DFT results

- α-cristobalite SiO2(101) with a single-silanol density of 4.9 nm⁻², band of the rock of CH3 bonded to O (4 modes per cell) at the reacting site after the step O-Hf(OMe)3* + H2S → O-Hf(OMe)2(SH)* + MeOH (earlier: Hf(OMe)4 monomer binds at O-H and loses OMe as MeOH), 1.6 nm² cell: PBEsol (remark: not checked against measurements; the product may have lower forms) IR intensity per cell with the field normal to the surface 69 km/mol
- hydroxylated α-Al2O3(0001) surface with 15.3 bridging OH groups per nm², band of the bend of OH bonded to two Al (mixed with the bend of CH bonded to two C; the 4th highest in wavenumber of 4 such; one mode per cell) at the reacting site after the step O-H* + Hf(MeCp)2Me(OMe) → O-Hf(MeCp)2(OMe)* + CH4, 1.4 nm² cell: rev-vdW-DF2 (remark: not checked against measurements; the product may have lower forms; less sure, as it couples to atoms that were held) IR intensity per cell with the field normal to the surface 1.8 km/mol
- otherwise hydrogen-saturated 2×1 silicon (001) surface, band of the Si-H stretch of SiH bonded to three Si (one mode per cell) at the reacting site after the step Ge2H6(g) → Ge2H5* + H* (at the two atoms of one dimer (bare Si and bare Si)), 2.4 nm² cell: r²SCAN+rVV10 (remark: not checked against measurements; the product may have lower forms) IR intensity per cell with the field normal to the surface 25 km/mol
- uncovered (0001) face of ruthenium, band of the rock of CH2 bonded to C and Zn (one mode per cell) at the reacting site before the step ZnEt* → Zn* + Et* (earlier: ZnEt2 dissociates at its bond to Et), 1.0 nm² cell: r²SCAN+rVV10 (remark: not checked against measurements) IR intensity per cell with the field normal to the surface 0.0 km/mol
- Si0.5Ge0.5(100) with OH on the Si atom and H on the Ge atom of every dimer, alternating sides along the row, band of the antisymmetric Si-O stretch of O bonded to two Si (one mode per cell) at the reacting site after the step O-H* + SiMe3(NMe2) → O-SiMe3* + HNMe2, 1.2 nm² cell: PBEsol (remark: not checked against measurements; one random arrangement of the alloy; the product may have lower forms) IR intensity per cell with the field normal to the surface 180 km/mol
- β-Si3N4(0001) functionalized with NH2 at 6.0/nm² and NH at 6.0/nm², band of the twist of NH2 bonded to Hf and Si (mixed with the wag of NH2 bonded to Hf and Si; the higher in wavenumber of 2 such; one mode per cell) at the reacting site before the step N-HfCl(NH2)2* + NH3 → N-Hf(NH2)3* + HCl (earlier: HfCl4 binds at N-H and loses Cl as HCl, then NH3 replaces the grafted group's Cl with NH2, releasing HCl (twice)), 1.5 nm² cell: PBEsol (remark: not checked against measurements; rough, from few k-points) in-plane IR intensity per cell (x + y) 71 km/mol
- amorphous InGaZnO4 with 6.9 OH per nm², band of the bend of OH bonded to Ga (mixed with the bend of OH bonded to Ga and Hf; the lower in wavenumber of 2 such; one mode per cell) at the reacting site after the step O-HfCl3* + H2O → O-HfCl2(OH)* + HCl (earlier: HfCl4 binds at O-H and loses Cl as HCl), 1.2 nm² cell: PBEsol (remark: not checked against measurements; one small patch, and a learned potential made the glass; other bonds also changed, which the equation doesn't show; the product may have lower forms; rough, from few k-points) in-plane IR intensity per cell (x + y) 160 km/mol
- otherwise H-covered 4H-SiC(11-20), band of the bend of SiH bonded to three C (6 modes per cell) beside the reacting site before the step SiH4(g) → SiH3* + H* (at two bonded surface atoms (bare Si and bare C)), 1.1 nm² cell: PBEsol (remark: not checked against measurements; less sure, as it couples to atoms that were held) IR intensity per cell with the field normal to the surface 13 km/mol